First-principles data

r2SCAN+rVV10 gives a ferroelectric Pca2_1 Hf0.5Zr0.5O2(111) film sandwiched between Ru(0001) electrodes under short-circuit conditions (6 cation planes thick, ordered alloy, hcp Ru strained to fit the film, abrupt single-domain model, polarization counted from cubic fluorite, with In in place of all the outermost cations and 1/2 O removed for each outermost cation at its top interface, polarized away from the top interface, at the interface that the polarization points toward) (remark: not checked against measurements) an interfacial Hf–Ru contact density (Hf in the film, Ru in the electrode) of 13.3 per nm², a smallest interatomic separation between film-side Hf and electrode-side Ru of 3.02 Å and a mean interfacial bond length between film Hf and electrode Ru of 3.32 Å.